MnGe2 (No. 140); PBEsol+DMFT; maximum long-time d-shell magnetic moment in the paramagnetic phase 1.485 μ_B; maximum equal-time d-shell moment 2.376 μ_B
ScAgCr2O8 (No. 119); PBEsol+DMFT; maximum long-time d-shell magnetic moment in the paramagnetic phase 0.000 μ_B; maximum equal-time d-shell moment 1.702 μ_B